DFT results

At the MEAM (force field) level, the (001) Ni2Pt surface (I4_1/amd) (16.5 Å film) shows a surface energy of 2.1 J/m².

At the MACE-MPA-0+D3(BJ) (machine-learned potential) level, a neutral N-site vacancy (next to 1 Ga, 1 Si and 2 Zn) in Ga2N8Si3Zn3 (Cmm2) (32-atom cell, from the pure elements) shows a defect formation energy of 2.5 eV.

According to DFT (PBEsol), Al incorporated on the Mg sublattice in MgO4V2 (I4_1/amd) (1 in 4) (remark: not the ground state) has a substitution energy of 0.3 eV.

At the DFT (r2SCAN) level, Ga incorporated on the Zn sublattice in CdSeTeZn (Pmn2_1) (12.5% Ga) shows a lattice constant a of 4.347 Å, a lattice constant b of 8.762 Å, a lattice constant c of 6.040 Å, a mean distance from the doped site to its 4 nearest neighbours of 2.655 Å and a change in volume per atom of 1.262 %.

According to TM, Au incorporated on the Zr sublattice in t-O2Zr (1 in 16) has a net spin moment of the cell of 0.999 μB and a largest spin moment on one atom of 0.363 μB.

At the HISS level, F substituting for O in Sr2CuO2Cl (R-3m) (1 in 8) shows a computed gap between filled and empty levels of 1.742 eV, a net spin moment of the cell of 1 μB and a largest spin moment on one atom of 0.183 μB.

At the DFT (r2SCAN) level, the (110) AgMgSn surface (I4/mmm) (6.8 Å film) shows a density of states within about 0.2 eV of the Fermi level of 0.506 states/eV per atom.

At the DFT (PBEsol) level, the (100) AlCu2Pt surface (I-4m2) (7.5 Å film) shows a surface energy of 1.9 J/m².

When the (0001) surface of Co (P63/mmc) is measured, the work function is 5.2 eV (single crystal, (0001) face, angle-resolved photoemission). According to DFT (PBEsol), the (0001) alpha-Co surface (P6_3/mmc) (13.9 Å film) has a work function of 5.1 eV.

According to optB88-vdW, a neutral Sr vacancy in Sr2FeAlO6 (P4/mmm) (40-atom cell, from the pure elements) (remark: doubtful: it includes the strain energy of another functional's geometry) has a defect formation energy of 9.4 eV.

According to PET-OMAD-S (machine-learned potential), the (10-11) MoN3Ta2 surface (P-62m) (9.7 Å film) has a surface energy of 2.4 J/m².

At the DFT (r2SCAN) level, HfPd6Ti (P4/mmm) shows a volume of 15 Å³ per atom.

At the DFT (LDA) level, the (110) surface of Rb2RhCo2S4 (Fmmm) (9.8 Å film) shows an ionization potential of 3.4 eV.

According to DFT (r2SCAN), Au2InSb (P4/mmm) has an energy of formation of -0.1 eV per atom.

At the r²SCAN+D3(BJ)+SOC level, Ag2Ca4GaZn (R-3m) (remark: doubtful: it includes the strain energy of another functional's geometry) shows an energy of formation of -0.3 eV per atom.

According to MS-B86bl, the (010) CeIrSb surface (Pnma) (9.1 Å film) has an ionization potential of 3.6 eV.

At the DFT (r2SCAN) level, the (10-10) HfNi3Zn2 surface (P-3m1) (3.6 Å film) shows a mean distance to the nearest neighbour of 2.363 Å, a distance between the film's outermost nuclei of 2.559 Å and a shortest distance between two atoms of 2.296 Å.

At the DFT (PBEsol) level, CCrNW (P3m1) shows a bulk modulus of 380 GPa.

At the DFT (PBEsol) level, the (010) CaHgP2Sr surface (Cmc2_1) (8.3 Å film) shows an ionization potential of 2.6 eV.

According to HSE12s, the (001) GdO4V surface (I4_1/a) (11.3 Å film) has an ionization potential of 8.5 eV.

At the MACE-MPA-0+D3(BJ) (machine-learned potential) level, GaIr2Nb2Sb (I-42d) shows a shear modulus (Hill average) of 65.64 GPa, a Young's modulus (Hill average) of 176.0 GPa, an elastic constant C11 of 264.2 GPa, an elastic constant C12 of 142.6 GPa, an elastic constant C13 of 141.9 GPa and an elastic constant C33 of 274.2 GPa.

According to DFT (LDA), Co5Ir4 (I4/mmm) has a density of states within about 0.2 eV of the Fermi level of 1.548 states/eV per atom, a spin polarisation near the Fermi level of -0.53 % and a largest spin moment on one atom of 1.121 μB.

According to hybrid DFT (HSE06), the (110) surface of Zr4AuIn3 (P4/mmm) (4.4 Å film) has a work function of 4.0 eV.

According to DFT (r2SCAN), a neutral Ta-on-Fe antisite in Ta4FeCo (I422) (24-atom cell) has a mean outward shift of the defect site's first shell of neighbours of 0.105 Å and a largest shift of a host atom of 0.132 Å.

At the r²SCAN-L level, neutral H in an interstitial position in AlGe2La2 (P4/mbm) (30-atom cell) shows a density of states within about 0.4 eV of the Fermi level of 0.490 states/eV per atom.

At the DFT (PBEsol) level, the (110) surface of CaRu2Ga3 (Cmcm) (18.1 Å film) shows a surface energy of 1.5 J/m².

At the HSE06+D3 level, a two-dimensional (2D) nanosheet of Hf2S3Te (Pm) (1 layer) shows an electron affinity of 4.8 eV.

According to DFT (r2SCAN), Ti incorporated on the Mn sublattice in MnO4P (Pnma) (25% Ti) (remark: not the ground state) has a net spin moment of the cell of 13 μB and a largest spin moment on one atom of 4.077 μB.

At the DFT (r2SCAN) level, O3SrV (R-3m) shows a mean distance from Sr to its 12 nearest neighbours of 2.707 Å.

At the HISS level, the (110) AlGaInP3 surface (Cmc2_1) (3.9 Å film) (remark: doubtful: it includes the strain energy of another functional's geometry) shows a surface energy of 0.7 J/m².

At the HISS level, the (101) surface of BaCaPb (P4/nmm) (4.4 Å film) shows an ionization potential of 2.5 eV.

According to DFT (r2SCAN), Ca incorporated on the Sn sublattice (site 2 of 2) in S2Sn (R-3m) (1 in 12) has a net spin moment of the cell of 2 μB.